## BaYNiTe3 [C2/m]
r2SCAN+rVV10 results
mean atoms-in-molecules (AIM) basin volume for Ba: 27.9 Å³
mean atoms-in-molecules (AIM) basin volume for Y: 15.9 Å³
mean atoms-in-molecules (AIM) basin volume for Ni: 16.3 Å³
mean atoms-in-molecules (AIM) basin volume for Te: 40.9 Å³